Simulation summary

compound & symmetry & functional & result \\
\hline
Fr3CoH6 & Fm-3m & r²SCAN & average atomic basin volume of francium from Bader analysis 38.9 Å³; average atomic basin volume of cobalt from Bader analysis 12.2 Å³; average atomic basin volume of hydrogen from Bader analysis 10.1 Å³ \\
Ba6Pd3O & Cmc21 & r²SCAN & average atomic basin volume of barium from Bader analysis 34.8 Å³; average atomic basin volume of palladium from Bader analysis 47.5 Å³; average atomic basin volume of oxygen from Bader analysis 20.1 Å³ \\